KTaO₃/BiAl₀.₂₅Sc₀.₇₅O₃ heterojunction, strained to KTaO₃ (001) by a dielectric-dependent hybrid + spin-orbit coupling (remark: this method failed a lab check: barrier for electrons) -> ΔE_c (BiAl₀.₂₅Sc₀.₇₅O₃ relative to KTaO₃) 0.485 eV
Si₀.₉₆₈₇₅Sn₀.₀₃₁₂₅/Si₀.₀₆₂₅Ge₀.₉₃₇₅ heterojunction, strained to Si₀.₂₅Ge₀.₇₅ (001) by HSE06 + spin-orbit coupling -> ΔE_c (Si₀.₀₆₂₅Ge₀.₉₃₇₅ relative to Si₀.₉₆₈₇₅Sn₀.₀₃₁₂₅) 0.671 eV, ΔE_v (Si₀.₉₆₈₇₅Sn₀.₀₃₁₂₅ relative to Si₀.₀₆₂₅Ge₀.₉₃₇₅) -0.551 eV, calculated bandgap of Si₀.₉₆₈₇₅Sn₀.₀₃₁₂₅ 0.659 eV, calculated bandgap of Si₀.₀₆₂₅Ge₀.₉₃₇₅ 0.778 eV
GaN/In0.1875Al0.4375Ga0.375N on GaN(0001) by HSE06 + spin-orbit coupling -> ΔE_c (In₀.₁₈₇₅Al₀.₄₃₇₅Ga₀.₃₇₅N relative to GaN) -0.026 eV, calculated bandgap of GaN 3.223 eV, calculated bandgap of In₀.₁₈₇₅Al₀.₄₃₇₅Ga₀.₃₇₅N 3.272 eV
β-Ga2O3/β-Al1.5In0.5O3 on β-Ga2O3(001) by a dielectric-dependent hybrid + spin-orbit coupling -> ΔE_c (β-Al₁.₅In₀.₅O₃ relative to β-Ga₂O₃) 0.813 eV, calculated bandgap of β-Ga₂O₃ 5.041 eV, calculated bandgap of β-Al₁.₅In₀.₅O₃ 6.107 eV